DFT results

Crystal, Space group, Case, Theory, Remark, Calculated band gap Eg [eV]
RhGaS, Pmn2₁, -2% [010] uniaxial strain, hybrid DFT (HSE06), -, 0.7
PbClI, P3m1, -, mTASK, -, 4.5
KNbO3, P4mm, "-4.5% uniaxial strain along [001], other dimensions held", DD-RSH-CAM, -, 3.7
KNaSe₆At₂, R3, -, PBE0, -, 2.6
ordered Sn₀.₂₅Ge₀.₁₂₅Si₀.₆₂₅, P3m1, -, HISS, doubtful, 0.5
LaPdIn₂, Fm3̄m, -, MS1, -, 0.0
Pb₂BiSbSe₅, Cm, -, DFT (r2SCAN), -, 0.8
CaGa₄, I4/mmm, using the BaGa₄ cell parameters, DFT (PBEsol), -, 0.0
HgCd₃S₂Te₂, P3m1, -, HSE12s, -, 0.6
VMnCd, I4mm, -, hybrid DFT (HSE06), -, 0.0
LiCdBO3, P-1, -, r²SCAN+D3(BJ)-ATM, -, 3.1
NaF₂H, P6₃/mmc, -, HISS, -, 10.4